* WMoSe2Te2 (P3m1), +2.25% biaxial strain in the (0001) plane, other dimensions held: PBE+D3(BJ) (remark: doubtful) mean high-frequency relative permittivity 15.70, direction-averaged n(0) 3.962
* rock-salt LaSe: LDA B0 84 GPa [measured: bulk modulus = 74 GPa]
* IrNiGe (Pmn2_1): PBEsol enthalpy of formation -0.24 eV atom⁻¹
* ScB4N5 (R3m): PBE reciprocal of the direction-averaged inverse hole effective mass 0.743 m0
* Mn2Ag4GaSn (R-3m): PBE lattice parameter a 4.640 Å, c 22.79 Å, crystal density 8.553 g/cm3, average nearest-neighbour interatomic distance 2.764 Å
* AgTaO3 (R-3c), +4.5% uniaxial strain along [1-100]: r²SCAN+rVV10 (remark: doubtful) reciprocal of the direction-averaged inverse hole effective mass 1.542 m0
* spinel ZnAl2S4, +1.6% uniaxial strain along [110]: HSE06@PBE calculated Eg (direct) 3.252 eV
* SiO2 (P6_222), +2% uniaxial strain along [0001]: non-SCC DFTB (tight binding) E_strained − E_unstrained 1.609 meV/atom, uniaxial stress (+ tensile, − compressive) 2.034 GPa